Simulation summary

A surface Ir atom (bonded to 9 Ir, and to C of the adsorbate; 0.2 Å above the adsorbate-free surface's top heavy atom; one of 2 alike) beside reacted CoCp(CO)2 (split into C5H5Co (on Ir) and 2 × CO (on Ir)) on uncovered (111) face of iridium (adsorbed at an areal density of 0.98/nm²) was studied in r²SCAN ΔSCF on r²SCAN+rVV10 geometries (remark: its lab check passed, but had no case like this; other products may be lower), where its Ir 4f7/2 core-electron binding energy (CEBE) from EF on a scale anchored to one measured line equals 61.13 eV, its ΔBE(Ir 4f7/2) vs. the substrate peak equals 0.32 eV, its initial-state term of ΔEB(Ir 4f7/2) relative to the substrate line equals -0.03 eV and its final-state contribution to the Ir 4f7/2 core-level shift relative to the substrate peak equals 0.35 eV.